{"compound": "NOCl", "space_group": "Pnma", "method": "DSH", "theoretical smallest direct gap [eV]": 3.181}
{"compound": "C6H8N3O5Re", "space_group": "P-1", "method": "HSE06+D3(BJ)", "theoretical smallest direct gap [eV]": 4.464}
{"compound": "C15H10O2", "space_group": "P-1", "system": "at 4.5 GPa", "method": "GW (G0W0@PBEsol)", "theoretical smallest direct gap [eV]": 2.927}
{"compound": "In2GaAl2Sb5", "space_group": "I-4m2", "method": "B3LYP", "theoretical smallest direct gap [eV]": 1.091}
{"compound": "Ba2BiAsO6", "space_group": "Fm-3m", "method": "DFT (LDA)", "theoretical smallest direct gap [eV]": 2.413}
{"compound": "Cu2BiScSe4", "space_group": "Amm2", "method": "WC", "theoretical smallest direct gap [eV]": 0.438}
{"compound": "C6H4F8N2O6", "space_group": "P-1", "system": "(100) in-plane biaxial strain of -0.8%", "method": "r2SCAN+D3(BJ)", "theoretical smallest direct gap [eV]": 4.843}
{"compound": "ZnTe", "space_group": "P42/mnm", "system": "+4.5% shear strain between [110] and [001]", "experiment": "unstrained ZnTe (cubic, F-43m): band gap 2.2 eV (298 K)", "method": "r2SCAN+D3(BJ)", "theoretical smallest direct gap [eV]": 1.909}
{"compound": "Li2YAsO4", "space_group": "P2/m", "method": "DFT (LDA)", "theoretical smallest direct gap [eV]": 2.273}
{"compound": "C2H7ClN4O4Te", "space_group": "P-1", "method": "HISS", "theoretical smallest direct gap [eV]": 3.697}
{"compound": "Hg2Zn5Se7", "space_group": "I-4m2", "method": "SCAN+rVV10", "theoretical smallest direct gap [eV]": 0.543}
{"compound": "C6F8O4", "space_group": "P-1", "system": "at 1.5 GPa", "method": "PBEsol+D3", "theoretical smallest direct gap [eV]": 2.874}
{"compound": "CO", "space_group": "Pnma", "system": "at 1 GPa", "method": "DD-r2SCANH", "theoretical smallest direct gap [eV]": 11.08}
{"compound": "C2N2O6S2", "space_group": "C2/c", "system": "at 1.5 GPa", "method": "HISS", "theoretical smallest direct gap [eV]": 6.076}
{"compound": "CsAlTe2", "space_group": "Immm", "method": "DFT-HSE06", "theoretical smallest direct gap [eV]": 2.911}
{"compound": "Kr", "space_group": "Im-3m", "system": "at 2 GPa", "experiment": "Kr (solid, Fm-3m) at ambient pressure: band gap 11.62 eV (4.2 K, exciton absorption series limit)", "method": "SCAN0", "theoretical smallest direct gap [eV]": 9.930}